Simulation summary

At the DFT (PBE) level, InAlPSb (Pmm2) (on the lattice of InGaPSb) shows a minimum optical phonon frequency ω$_{min}$ at the Γ point (imaginary modes negative) of 65.12 1/cm.
At the MACE-MPA-0 (machine-learned potential) level, Lu2ScAlO6 (P4/mmm) shows a minimum optical phonon frequency ω$_{min}$ at the Γ point (imaginary modes negative) of -264.8 1/cm.
At the DFT (PBEsol) level, B1 scandium nitride (+1.5% biaxial strain in the (001) plane) shows a minimum optical phonon frequency ω$_{min}$ at the Γ point (imaginary modes negative) of 255.0 1/cm.
According to DFT (PBE), zincblende aluminum arsenide (#216) (+0.75% biaxial strain in the (001) plane) has a minimum optical phonon frequency ω$_{min}$ at the Γ point (imaginary modes negative) of 342.1 1/cm and a mean electronic dielectric constant ε$_{∞}$ of 9.627. In the lab, unstrained AlAs (zincblende, F-43m) shows an electronic permittivity of 8.16.
At the PET-OMat-S (machine-learned potential) level, trigonal YScGaN$_{3}$ (#156) shows a minimum optical phonon frequency ω$_{min}$ at the Γ point (imaginary modes negative) of 76.55 1/cm.
At the Tersoff (force field) level, Ge3Si (C2/m) (+3% uniaxial strain along [001]) shows a minimum optical phonon frequency ω$_{min}$ at the Γ point (imaginary modes negative) of 110.8 1/cm.
According to SevenNet-0+D3(BJ) (machine-learned potential), tetragonal Ca$_{3}$Ga$_{2}$O$_{5}$Cl$_{2}$ (#139) has a minimum optical phonon frequency ω$_{min}$ at the Γ point (imaginary modes negative) of -92.80 1/cm.
According to MACE-MPA-0 (machine-learned potential), tetragonal HfV$_{3}$O$_{8}$ (#115) has a minimum optical phonon frequency ω$_{min}$ at the Γ point (imaginary modes negative) of -128.1 1/cm.
According to SevenNet-0+D3(BJ) (machine-learned potential), trigonal ordered AlTe$_{0.5}$Se$_{0.25}$S$_{0.25}$ (#156) has a minimum optical phonon frequency ω$_{min}$ at the Γ point (imaginary modes negative) of 23.23 1/cm.
At the PET-OMAD-S (machine-learned potential) level, trigonal TaWCP (#156) shows a minimum optical phonon frequency ω$_{min}$ at the Γ point (imaginary modes negative) of 77.29 1/cm.
At the MACE-MPA-0 (machine-learned potential) level, monoclinic ordered Mg$_{0.5}$Zn$_{0.5}$SnO$_{3}$ (#8) shows a minimum optical phonon frequency ω$_{min}$ at the Γ point (imaginary modes negative) of 101.8 1/cm.
According to rigid-ion Morse (force field), anatase titanium dioxide (#141) (+2% uniaxial strain along [001]) has a minimum optical phonon frequency ω$_{min}$ at the Γ point (imaginary modes negative) of 234.7 1/cm.
According to PET-OMat-S (machine-learned potential), tetragonal Pb$_{3}$S$_{2}$Te (#139) has a minimum optical phonon frequency ω$_{min}$ at the Γ point (imaginary modes negative) of -62.38 1/cm.
At the DFT-LDA level, rhombohedral Zr$_{3}$Te$_{2}$S (#155) (+1.6% biaxial strain in the (0001) plane) shows a minimum optical phonon frequency ω$_{min}$ at the Γ point (imaginary modes negative) of 116.6 1/cm.
According to PET-OMat-S (machine-learned potential), cubic Ta$_{2}$ReRu (#225) has a minimum optical phonon frequency ω$_{min}$ at the Γ point (imaginary modes negative) of 145.1 1/cm.
According to PET-OMat-S (machine-learned potential), cubic Cd$_{3}$GaN (#221) has a minimum optical phonon frequency ω$_{min}$ at the Γ point (imaginary modes negative) of -27.03 1/cm.
According to GFN1-xTB (tight binding), trigonal Ga$_{6}$SbAs$_{5}$ (#156) has a minimum optical phonon frequency ω$_{min}$ at the Γ point (imaginary modes negative) of 24.70 1/cm.
According to DFT-LDA, CdCO3 (R-3c) (on the lattice of MgCO3) has a minimum optical phonon frequency ω$_{min}$ at the Γ point (imaginary modes negative) of -156.1 1/cm.
According to DFT (PBEsol), tetragonal ThRu$_{2}$Ga$_{2}$ (#139) has a minimum optical phonon frequency ω$_{min}$ at the Γ point (imaginary modes negative) of 63.54 1/cm.
At the DFT (PBEsol) level, Cr2Tl (I4/mmm) (+3% biaxial strain in the (001) plane, other dimensions held) shows a minimum optical phonon frequency ω$_{min}$ at the Γ point (imaginary modes negative) of 98.83 1/cm.
According to PBE+D3(BJ), hexagonal MoSeTe (#187) has a minimum optical phonon frequency ω$_{min}$ at the Γ point (imaginary modes negative) of 31.62 1/cm.
According to PET-OMat-S+D3(BJ) (machine-learned potential), wurtzite gallium arsenide (#186) (-1.2% biaxial strain in the (0001) plane) has a minimum optical phonon frequency ω$_{min}$ at the Γ point (imaginary modes negative) of 44.88 1/cm.
At the rigid-ion Morse (force field) level, α-lithium aluminate (+1% biaxial strain in the (0001) plane) shows a minimum optical phonon frequency ω$_{min}$ at the Γ point (imaginary modes negative) of 289.1 1/cm.
According to PET-OMat-S (machine-learned potential), orthorhombic lead zirconate (#38) (+0.75% uniaxial strain along [010]) has a minimum optical phonon frequency ω$_{min}$ at the Γ point (imaginary modes negative) of -67.51 1/cm.